Y₇Mn₈ScTe₈O₄₈ (space group P-1) by r²SCAN+U → bulk elastic modulus 152 GPa
Hf₅MoN₆ (space group C2/m), dilute Cd impurity by DFT (r2SCAN) → solution energy of Cd 1.31 eV, E_sol(Cd) at the solubility limit 1.31 eV, relaxation volume of the Cd solute 3.1 Å3
AlTaO4 (space group Pbcn), O vacancy by r²SCAN, against HSE06's band edges → O vacancy donor level below the CBM 0.85 eV, min(ET − EV, EC − ET) for the deepest defect level 1.18 eV
MnTe7Se8O32 (space group P1) by DFT (r2SCAN) → cell volume per atom 15.3 Å³/atom
ordered Hf₀.₇₅Zr₀.₂₅N (space group Cmmm) by DFT (r2SCAN) → bulk elastic modulus 277 GPa
K₂HgGeTe₄(3 1 2) slab (space group I-42m) by r²SCAN+rVV10 → specific surface energy 0.39 J/m²
ZnInGaO₄(1 2 1) slab (space group Imma) by DFT (r2SCAN) → specific surface energy 1.39 J/m²
NaTlBi (space group C2/m) by r²SCAN+rVV10 → bulk elastic modulus 27 GPa
LaFe4Al8 (space group I4/mmm) by DFT (r2SCAN) → calculated energy gap 0.00 eV
zinc-blende BeTe(1 1 0) slab by band alignment (HSE06, as a correction to r²SCAN+rVV10) → HSE06 driving force for photocatalytic H₂ evolution at pH 7 1.04 eV, band-edge overpotential for oxygen evolution χ(O₂) at pH 7 (HSE06) 0.39 eV, min(HER margin, OER margin) at pH = 7 (HSE06, most stable surface) 0.39 eV
Ag2HgSnS4 (space group Pmn21), interstitial H by the study of a defect (r²SCAN+rVV10, against HSE06's band edges) → defect formation energy at mid-gap under the most favorable growth conditions 0.81 eV
CdSiN₂(1 1 0) slab (space group Pna2₁) by r²SCAN+rVV10 (remark: may be polar) → specific surface energy 2.16 J/m²